| Formula | System | Theory | Length of the new Ge-Si bond in the product [Å] | Length of the new H-Si bond in the product [Å] |
|---|---|---|---|---|
| clean Si(001)-(2×1) with one Sn substituted at the closest like top-layer site that is not bonded to the reaction site | reaction GeH4(g) → GeH3* + H* (dissociative adsorption) at the two atoms of one dimer (bare Si and bare Si), 2.36 nm² slab cell | r2SCAN+rVV10 | 2.37 | 1.49 |
| Si(100)-(2×1), with one H on each dimer atom | reaction GeH4 → GeH3* + H* (opening one of the surface's Si-Si bonds), 1.18 nm² cell | r2SCAN+rVV10 | 2.38 | 1.49 |